Calculated properties

AlAs model cluster AlCl2(H2O)-AsH2 at the first transition state of its aluminum–arsenic bond cleavage by HF in aqueous medium, 3 further explicit waters, etchant at 1 mol/L, direct path with no adduct; at this point: H transfer
functional: ωB97M-V/SMD//B3LYP-D4
Wiberg bond index of the Al–As bond to the leaving group: 0.62
IAO partial charge of the central Al: 1.04 e
leaving-arsenic IAO charge: -0.05 e